Calculated properties

Q: What does r²SCAN give for double perovskite Sr2InNbO6 (P2_1/c)?
A: The formation energy is -2.9 eV atom⁻¹.

Q: What does B3LYP give for ZrI3 (zirconium triiodide) (Pmmn) (remark: it relaxed far from the starting structure)?
A: The formation energy is -1.2 eV atom⁻¹.
Measurements on ZrI3 (phase not stated) find a formation enthalpy of -397.48 kJ/mol, or -1.0299 eV/atom (298 K).

Task: estimate the HSE06, corrected for spin-orbit coupling result for Cs2SnP2Se6 (P2_1/c).
Answer: formation energy -0.7 eV atom⁻¹

Q: What does AM05 give for YbTe (ytterbium telluride) (Fm-3m)?
A: The formation energy is -1.5 eV atom⁻¹.